Computed values

amorphous form of Ga$_2$O$_3$, O atom (bonded to 3 Ga; 3.19 Å from the defect) at an O vacancy (charge +2; the missing O was bonded to 3 Ga; nearest metals Ga at 1.7 Å, Ga at 2.0 Å, Ga at 2.0 Å, Ga at 3.0 Å and Ga at 3.5 Å)
functional: HSE06 on r²SCAN geometries
remark: such values missed their lab check; a learned potential made the glass; includes a lasting rearrangement of the glass
quadrupole coupling C_Q of ¹⁷O: 5.78 MHz

InGaZnO$_4$ in a low-density amorphous state at 5.53 g/cm³, O atom (bonded to 1 In and 2 Ga; to 2 In and 1 Ga without the defect; 2.68 Å from the defect) at interstitial H (charge -1; as H on metal; nearest metals Ga at 1.6 Å, Zn at 1.7 Å, Ga at 3.1 Å, Ga at 3.1 Å and Ga at 3.1 Å)
functional: HSE06 on r²SCAN geometries
remark: such values missed their lab check; a learned potential made the glass; usually not the lowest form at this charge
quadrupole coupling C_Q of ¹⁷O: 4.48 MHz

amorphous In-Ga-Zn oxide (In:Ga:Zn = 5:1:3), O atom (bonded to 2 In and 2 Zn at 1.94 to 2.37 Å), defect-free, quenched sample 4
functional: HSE06 on r²SCAN geometries
remark: such values missed their lab check; a learned potential made the glass
quadrupole coupling C_Q of ¹⁷O: 2.48 MHz

a-GaZnO (Ga:Zn = 1:2), O atom (bonded to 2 Ga and 1 Zn; 3.06 Å from the defect) at an O vacancy (charge 0; the missing O was bonded to 2 Ga and 2 Zn; nearest metals Ga at 1.6 Å, Ga at 1.7 Å, Zn at 2.6 Å, Zn at 2.8 Å and Zn at 3.3 Å)
functional: LAK on r²SCAN geometries
remark: such values missed their lab check; a learned potential made the glass; includes a lasting rearrangement of the glass
quadrupole coupling C_Q of ¹⁷O: 5.07 MHz

a-InGaO (In:Ga = 3:1), O atom (bonded to 3 In and 1 Ga; 2.99 Å from the defect) at an O vacancy (charge +2; the missing O was bonded to 3 In and 1 Ga; nearest metals In at 2.2 Å, Ga at 2.3 Å, In at 2.3 Å, In at 2.8 Å and Ga at 3.1 Å)
functional: LAK on r²SCAN geometries
remark: such values missed their lab check; a learned potential made the glass
quadrupole coupling C_Q of ¹⁷O: 2.89 MHz

a-GaZnO (Ga:Zn = 1:5), O atom (bonded to 2 Ga and 2 Zn; 3.99 Å from the defect) at interstitial H (charge -1; as a hydroxyl; nearest metals Ga at 2.4 Å, Zn at 2.5 Å, Zn at 2.5 Å, Zn at 2.6 Å and Zn at 3.0 Å)
functional: LAK on r²SCAN geometries
remark: such values missed their lab check; a learned potential made the glass; it may ionize in a larger cell; metals trap two of the electrons, and in HSE06 such forms are almost never as stable as charge +1; includes a lasting rearrangement of the glass
quadrupole coupling C_Q of ¹⁷O: -2.30 MHz

amorphous 10:1:1 indium-gallium-zinc oxide, O atom (bonded to 4 In at 2.10 to 2.43 Å), defect-free quenched configuration #3
functional: HSE06 on r²SCAN geometries
remark: such values missed their lab check; a learned potential made the glass; the sign means little, as η is near 1
quadrupole coupling C_Q of ¹⁷O: -2.76 MHz

a-InZnO (In:Zn = 1:3), O atom (bonded to 2 In and 2 Zn; 3.01 Å from the defect) at an O vacancy holding two H (charge 0; as two H on metals; the missing O was bonded to 1 In and 3 Zn; nearest metals Zn at 2.1 Å, Zn at 2.1 Å, Zn at 2.3 Å, In at 2.3 Å and Zn at 3.2 Å)
functional: r²SCAN
remark: such values missed their lab check; a learned potential made the glass
quadrupole coupling C_Q of ¹⁷O: 3.62 MHz
field-gradient asymmetry η: 0.35